Calculated properties

Ag3ScGeO5 (#8), without spin polarization / r2SCAN / computed band gap 1.2 eV
RuS2 (#58) / r2SCAN / computed band gap 1.0 eV; vs experimental value: RuS2 (Pa-3): band gap = 1.3 eV
LiHgO (I4/mmm) / r2SCAN / computed band gap 1.7 eV
Y2ZnGeO6 (#14) / r2SCAN / computed band gap 4.3 eV
HfPt6In (#225) / r2SCAN / computed band gap 0.0 eV
LuCo (I41/amd) / r2SCAN / computed band gap 0.0 eV
BaGdYSiTe2 (#156) / HSE06 / computed band gap 0.1 eV
Cu3SiO3 (#4) / r2SCAN / computed band gap 0.0 eV